DFT results

crystal & symmetry & method & result & experiment \\
\hline
NbZr$_3$O$_8$ & I4/mmm, tetragonal & r²SCAN & density 6.331 g/cm³; mean distance to the nearest neighbour 2.179 Å; lattice constant a 5.063 Å; lattice constant c 10.12 Å; mean distance from the Nb site to its 8 nearest neighbours 2.173 Å & - \\
CuSe & P6$_3$mc, hexagonal & PBEsol & density 6.021 g/cm³; mean distance to the nearest neighbour 2.333 Å; lattice constant a 3.718 Å; lattice constant c 6.566 Å; shortest distance from Cu to another atom 2.333 Å & CuSe (klockmannite (α), P63/mmc): density 5.99 g/cm³ \\
Ga$_2$SbCl & P$\bar{6}$m2, hexagonal & rev-vdW-DF2 & density 4.306 g/cm³; mean distance to the nearest neighbour 2.620 Å; lattice constant a 3.662 Å; lattice constant c 19.70 Å; mean distance from the Sb site to its 3 nearest neighbours 2.744 Å & - \\
Nb$_3$MoS$_7$Se & P3m1, trigonal & PBE+D3(BJ) & density 5.014 g/cm³; mean distance to the nearest neighbour 2.461 Å; lattice constant a 3.280 Å; lattice constant c 24.10 Å; mean distance from the Nb site to its 6 nearest neighbours 2.479 Å & - \\
LiBaLaHf$_3$O$_9$ & P3m1, trigonal & PBE & density 7.476 g/cm³; mean distance to the nearest neighbour 2.129 Å; lattice constant a 5.838 Å; lattice constant c 7.243 Å; mean distance from the Ba site to its 3 nearest neighbours 2.831 Å & - \\
MnCoAl$_2$ & P4/mmm, tetragonal & PBEsol & density 5.921 g/cm³; mean distance to the nearest neighbour 2.482 Å; lattice constant a 4.075 Å; lattice constant c 2.835 Å; mean distance from the Co site to its 8 nearest neighbours 2.482 Å & - \\
Ti6CN5 & P-3m1 & PBE & density 5.274 g/cm³; mean distance to the nearest neighbour 2.125 Å; lattice constant a 3.014 Å; lattice constant c 14.78 Å; mean distance from the Ti site to its 6 nearest neighbours 2.132 Å & - \\
PdRuSi$_2$ & P2$_1$/m, monoclinic & PBE & density 7.675 g/cm³; mean distance to the nearest neighbour 2.436 Å; lattice constant a 5.655 Å; lattice constant b 3.118 Å; lattice constant c 6.471 Å; β of the conventional cell 90.48 ° & - \\